Simulation summary

Calculations on an isolated sheet of TiCl2 (C2/m) (thickness 1 layer) with HSEsol yield an ionization energy of 5.23 eV.
Calculations on a N atom occupying an O lattice site (NO) in MgCdZn2O4 (I-4) (on 1 of 16 sublattice sites) with SevenNet-l3i5 (machine-learned potential) yield a substitution energy E_sub of 4.42 eV.
With SOGGA, we obtain for the (10-10) surface of Cs2SrMnBr6 (P-3m1) (20.0 Å thick) an ionization energy of 4.84 eV.
Calculations on In3AlAs2Sb2 (Pmm2) with r2SCAN meta-GGA yield a cell parameter a of 4.392 Å, a b of 4.418 Å and a unit-cell edge length c of 12.45 Å.
With PBEsol+DMFT, we obtain for Hf2VPd2Ni2As4 (Pm) a largest long-lived d-shell local moment in the paramagnetic state of 1.487 μ_B and a largest instantaneous d-shell magnetic moment of 2.333 μ_B.
With r²SCAN+D3(BJ), we obtain for Sb2S3 (P-1) a cell parameter a of 6.218 Å, a b of 8.821 Å, a unit-cell edge length c of 10.72 Å, a volumetric mass density of 3.995 g/cm^3, a mean NN distance of 2.451 Å and a mean interlayer spacing ⟨d⟩ of 5.149 Å. In the lab, Sb2S3 (black, Pnma) shows a density of 4.64 g/cm³ (298 K).
Calculations on a neutral Cu antisite on the Pd site (CuPd) in Sc4PdCu2Ga (R-3m) (32-atom supercell) with HSE06 hybrid DFT yield a near-Fermi-level density of states (DOS, window half-width ≈ 0.4 eV) of 0.536 states/eV per atom.
With PET-MAD-S 1.6 (machine-learned potential), we obtain for Hg7ZnAsTe7 (P1) (close pair) (remark: doubtful: the cell, or its vacuum, may be too small for this result) a pairwise interaction energy ΔE_int (positive = repulsive) of 0.155 eV.
With DFT (PBEsol), we obtain for PtCuAl3 (P3m1) a near-Fermi-level density of states (DOS, window half-width ≈ 0.2 eV) of 0.202 states/eV per atom, a G_VRH of 74.81 GPa, a VRH-averaged elastic modulus E of 189.4 GPa, an elastic stiffness constant C11 of 220.6 GPa, an elastic stiffness constant C12 of 92.67 GPa and an elastic stiffness constant C13 of 71.51 GPa.
With PET-OMat-S (machine-learned potential), we obtain for Pt3Au2 (R-3m) (remark: without LO-TO splitting) a highest Γ-point phonon frequency of 165 1/cm.
Calculations on a Cu atom occupying a Ni lattice site (CuNi) in SrNi2Ge (P63/mmc) (on 1 of 16 sublattice sites) with HSE06 hybrid DFT yield a substitution energy E_sub of 0.25 eV.
With r²SCAN+SOC, we obtain for Sn substituting for Al in SrScPd2Al (I-4m2) (1 in 5) (remark: doubtful: it includes the strain energy of another functional's geometry) a substitution energy E_sub of -0.14 eV.
Calculations on SrS6 (C2/c) with MACE-MPA-0 (machine-learned potential) yield a V/N of 27.7 A^3/atom.
Calculations on the (110) surface of LiZrRhSn (F-43m) (9.0 Å film) with HISS+SOC yield an electron affinity (EA) of 2.97 eV.
With SCAN+rVV10, we obtain for GaGeO3 (P-31m) an electron effective mass of 0.29 mₑ.
With HSE12s, we obtain for a vanadium atom occupying a Mn lattice site in Cu2Sb-type MnAlGe (on 1 of 8 sublattice sites) a near-Fermi-level density of states (DOS, window half-width ≈ 0.4 eV) of 0.273 states/eV per atom, a near-E_F spin polarization of -21.47 %, a M_tot per cell of 25.17 μ_B and a maximum site-projected spin moment of 3.918 μ_B.
With SCAN+rVV10, we obtain for half-Heusler NaCdAs (remark: doubtful: it includes the strain energy of another functional's geometry) a formation energy of -0.42 eV/atom.
With PET-MAD-S 1.6 (machine-learned potential), we obtain for YZn2Ge2 (Cmcm) a V/N of 18.4 A^3/atom.
With vdW-DF-cx, we obtain for a Ti atom occupying a Nb lattice site (TiNb) (site 2 of 2) in NbIr (Pmma) (on 1 of 12 sublattice sites) (remark: doubtful: it includes the strain energy of another functional's geometry) a substitution energy E_sub of -0.39 eV.
Calculations on an isolated sheet of NbSe2I2 with SCAN+rVV10 yield an electron affinity (EA) of 4.11 eV.
Calculations on a (10-10) film of Hf6ZnSn2 (about 13 Å thick (on the ordered crystal's own axes), with Sb for the outermost Sn) with HSEsol yield a calculated band gap of 0.00 eV.
With r2SCAN meta-GGA, we obtain for a neutral vacancy on the C sublattice (VC) (site 2 of 2) in Nb5TiC6 (C2/m) (pure-element reservoirs, 36-atom supercell) (remark: doubtful) a defect formation enthalpy ΔH_f of 0.41 eV.
Calculations on a neutral Li vacancy in Li2HgHF6 (C2/m) (30-atom cell) with DFT-LDA yield a near-Fermi-level density of states (DOS, window half-width ≈ 0.4 eV) of 0.240 states/eV per atom.
Calculations on an O atom occupying a N lattice site (ON) in Hf2ZrCN2 (C2/m) (on 1 of 10 sublattice sites) with r2SCAN meta-GGA yield a near-Fermi-level density of states (DOS, window half-width ≈ 0.4 eV) of 0.258 states/eV per atom.